First-principles data

We ran HSE06 hybrid DFT on a substitutional Al impurity at the Ga site next to a substitutional Li impurity at the Ga site in beta-Ga2O3 (charge +1, spin 3/2, on the Ga site with 4 O at a mean 1.84 Å and the Ga site with 6 O at a mean 2.00 Å, about C1 symmetry, nucleus: O with 3 Ga at 1.85 to 2.00 Å, 4.98 Å from the atom with the most spin) (remark: the ground state is unsure) and found that its N_p↑ − N_p↓ in the atom's PAW sphere is 0.125 electrons. When Hf on Al's site next to a vacancy of Al in theta-Al2O3 [C2/m] (charge +1, spin 3/2, on the Al site with 4 O at a mean 1.77 Å and the Al site with 4 O at a mean 1.77 Å, about Cs symmetry, nucleus: O with 3 Al at 1.76 to 1.89 Å, 2.46 Å from the atom with the most spin, mean of 2 alike) is calculated with HSE06 hybrid DFT (remark: the ground state is unsure), the N_p↑ − N_p↓ in the atom's PAW sphere is 0.090 electrons. We ran HSE06 hybrid DFT on a substitutional Cl impurity at the O site next to an interstitial F atom in monoclinic ZrO2 (charge +1, spin 1/2, on the O site with 3 Zr at a mean 2.09 Å, about C1 symmetry, nucleus: O with 4 Zr at 2.17 to 2.26 Å, 2.66 Å from the atom with the most spin) (remark: this charge is never the stable one) and found that its N_p↑ − N_p↓ in the atom's PAW sphere is 0.020 electrons. We ran HSE06 hybrid DFT on a substitutional Ge impurity at the Al site next to a substitutional Si impurity at the Al site in AlN (charge -1, spin 1/2, about Cs symmetry, nucleus: N with 1 Si at 1.68 Å and 2 Al at 1.84 Å, 2.62 Å from the atom with the most spin) (remark: this charge is never the stable one) and found that its N_p↑ − N_p↓ in the atom's PAW sphere is 0.045 electrons. We ran HSE06 hybrid DFT on a substitutional La impurity at the Hf site next to a substitutional Sc impurity at the Hf site in m-HfO2 (charge -1, spin 1/2, about C1 symmetry, nucleus: O with 1 Sc at 2.04 Å, 1 Hf at 2.07 Å, 1 O at 2.11 Å and 1 La at 2.35 Å, with the most spin) (remark: this charge is never the stable one) and found that its N_p↑ − N_p↓ in the atom's PAW sphere is 0.426 electrons. We ran HSE06 hybrid DFT on B on Mg's site next to N on O's site in MgO [Fm-3m] (charge -1, spin 1/2, about Cs symmetry, nucleus: O with 5 Mg at 1.97 to 2.08 Å, 2.4 Å from the atom with the most spin, mean of 2 alike) (remark: this charge is never the stable one) and found that its N_p↑ − N_p↓ in the atom's PAW sphere is 0.026 electrons. We ran HSE06 hybrid DFT on an interstitial Rh atom in beta-Si3N4 [#176] (charge 0, spin 1/2, about C1 symmetry, nucleus: N with 3 Si at 1.75 Å and 1 Rh at 2.38 Å, 2.38 Å from the atom with the most spin) and found that its N_p↑ − N_p↓ in the atom's PAW sphere is 0.014 electrons. When a substitutional Hf impurity at the Si site next to a substitutional S impurity at the O site in α-quartz SiO2 (charge +3, spin 1/2, about C1 symmetry, nucleus: O with 1 S at 1.58 Å and 1 Si at 1.74 Å, 1.58 Å from the atom with the most spin) is calculated with HSE06 hybrid DFT, the N_p↑ − N_p↓ in the atom's PAW sphere is 0.142 electrons. We ran HSE06 hybrid DFT on a substitutional Al impurity at the Y site next to an interstitial H atom in C-type Y2O3 (charge 0, spin 1/2, on the Y site with 6 O at a mean 2.28 Å, about C1 symmetry, nucleus: O with 4 Y at 2.27 to 2.28 Å and 1 H at 2.59 Å, 2.59 Å from the atom with the most spin) (remark: this charge is never the stable one) and found that its N_p↑ − N_p↓ in the atom's PAW sphere is 0.032 electrons. When a substitutional Al impurity at the Ge site next to a substitutional Al impurity at the Ge site in rutile GeO2 [#136] (charge 0, spin 1, about Cs symmetry, nucleus: O with 1 Ge at 1.97 Å and 2 Al at 1.98 to 2.02 Å, with the most spin) is calculated with HSE06 hybrid DFT, the N_p↑ − N_p↓ in the atom's PAW sphere is 0.683 electrons. When a substitutional Fe impurity at the Ga site next to a substitutional Li impurity at the Ga site in GaN (charge +1, spin 3, about Cs symmetry, nucleus: N with 3 Ga at 1.95 to 1.96 Å and 1 Li at 2.20 Å, 3.85 Å from the atom with the most spin, mean of 2 alike) is calculated with HSE06 hybrid DFT (remark: may be spin-contaminated), the N_p↑ − N_p↓ in the atom's PAW sphere is 0.504 electrons. When a substitutional Li impurity at the Zn site next to a substitutional Li impurity at the Zn site in ZnO (charge -1, spin 1/2, about C1 symmetry, nucleus: O with 3 Zn at 1.93 to 1.94 Å and 1 Li at 1.95 Å, 3.0 Å from the atom with the most spin) is calculated with HSE06 hybrid DFT, the N_p↑ − N_p↓ in the atom's PAW sphere is 0.031 electrons. When a substitutional Zn impurity at the In site next to a substitutional Zr impurity at the In site in c-In2O3 (charge +1, spin 1/2, on the In site with 6 O at a mean 2.19 Å and the In site with 6 O at a mean 2.19 Å, about C1 symmetry, nucleus: O with 1 Zn at 2.05 Å and 3 In at 2.19 to 2.24 Å, 2.86 Å from the atom with the most spin) is calculated with HSE06 hybrid DFT, the N_p↑ − N_p↓ in the atom's PAW sphere is 0.038 electrons. We ran HSE06 hybrid DFT on a substitutional Si impurity at the B site next to a B vacancy in c-BN (charge -1, spin 1/2, about Cs symmetry, nucleus: N with 3 B at 1.47 to 1.48 Å, 2.8 Å from the atom with the most spin, mean of 2 alike) and found that its N_p↑ − N_p↓ in the atom's PAW sphere is 0.028 electrons. When a substitutional F impurity at the O site next to a substitutional W impurity at the Hf site in ordered Hf0.5Zr0.5O2 [#7] (polar orthorhombic phase, Hf and Zr in alternate (001) planes, charge 0, spin 3/2, on the O site with 2 Hf and 1 Zr at a mean 2.11 Å, about C1 symmetry, nucleus: O with 1 Hf at 2.04 Å and 2 Zr at 2.04 to 2.15 Å, 2.8 Å from the atom with the most spin) is calculated with HSE06 hybrid DFT, the N_p↑ − N_p↓ in the atom's PAW sphere is 0.012 electrons. We ran HSE06 hybrid DFT on a substitutional Si impurity at the La site next to an O vacancy in A-La2O3 (charge +2, spin 1/2, on the O site with 6 La at a mean 2.73 Å, about Cs symmetry, nucleus: O with 4 La at 2.35 to 2.45 Å, 2.35 Å from the atom with the most spin) and found that its N_p↑ − N_p↓ in the atom's PAW sphere is 0.004 electrons. When a substitutional B impurity at the Si site next to an O vacancy in zircon-type HfSiO4 (charge 0, spin 1/2, about Cs symmetry, nucleus: O with 1 B at 1.39 Å and 2 Hf at 2.25 Å, 4.42 Å from the atom with the most spin) is calculated with HSE06 hybrid DFT, the N_p↑ − N_p↓ in the atom's PAW sphere is 0.012 electrons.